Calculated properties

Calculations on N substituting for C (site 6 of 6) in Ge3Si5C6 (P1) (1 in 12) with HSE06 hybrid DFT (remark: doubtful: the cell isn't fully relaxed) yield an energy of substitution of 0.04 eV.
With DFT (PBEsol), we obtain for Ti substituting for Cr in Rb2NaCrCl6 (Fm-3m) (1 in 4) an energy of substitution of -1.94 eV.
Calculations on Ru at the Rh position (next to 8 Pt and 4 Rh) in Rh₃Pt₄Pd (C2/m) (1 in 12) with PET-MAD-S 1.6 (machine-learned potential) yield an energy of substitution of 0.25 eV.
With HSE06 hybrid DFT, we obtain for Fe substituting for Rh in YbRh2Si2 (I4/mmm) (1 in 10) an energy of substitution of 2.83 eV.
Calculations on Mn at the Hg position in Cu₂HgSiS₄ (Pmn2₁) (1 in 4) with r2SCAN meta-GGA yield an energy of substitution of -1.77 eV.
With HSE06 hybrid DFT, we obtain for W substituting for Si in CsCl-type RuSi (Pm-3m) (1 in 16) an energy of substitution of 3.30 eV.
With r2SCAN meta-GGA, we obtain for B at the C position in MgSc₂CSb (P2/m) (1 in 6) an energy of substitution of 0.76 eV.
Calculations on Ge at the Sb position in K₂Pb₂AsSb (P3m1) (1 in 4) with r2SCAN meta-GGA yield an energy of substitution of 1.17 eV.
With r2SCAN meta-GGA, we obtain for Mg at the Zn position in ScPt₆Zn (P4/mmm) (1 in 4) an energy of substitution of -0.96 eV.
With DFT (PBEsol), we obtain for Sn substituting for Si (next to 10 Mo) in WMo9Ge4Si2 (P1) (1 in 4) an energy of substitution of 1.86 eV.
With SevenNet-0 (machine-learned potential), we obtain for vanadium at the Ti position in TiWCo₄ (P6̄m2) (1 in 6) an energy of substitution of 0.96 eV.
With r2SCAN meta-GGA, we obtain for Be at the Al position in NiAs-type aluminum arsenide (P6₃/mmc) (1 in 18) an energy of substitution of 1.26 eV.